First-principles data

Within PET-OMat-S (machine-learned potential), cesium silver fluoride (CsAgF₃) (space group I4/mcm, tetragonal) (-1.2% equibiaxial strain in (100)) is found to have a strain-induced change in total energy of 1.241 meV atom⁻¹ and an average of the two in-plane principal stresses (tension taken as positive) of -0.896 GPa.
Within PET-OMat-S (machine-learned potential), Fe2PtPdNi4 (space group Amm2) (-0.5% uniaxial strain along [001]) is found to have a strain-induced change in total energy of 0.128 meV atom⁻¹ and a longitudinal stress in uniaxial tension (+) or compression (−) of -0.679 GPa.
A nanosheet of HfPt₂SSe₅ (uniaxially strained by +1% along a shortest lattice vector) was studied in MACE-MPA-0 (machine-learned potential), where its strain-induced change in total energy equals 0.782 meV atom⁻¹ and its σ2D (uniaxial, tensile positive) equals 0.660 N/m.
Within MACE-MPA-0 (machine-learned potential), NbMo (space group Cmmm) (-1% biaxial strain in the (001) plane) is found to have a strain-induced change in total energy of 3.516 meV atom⁻¹ and an average of the two in-plane principal stresses (tension taken as positive) of -3.424 GPa.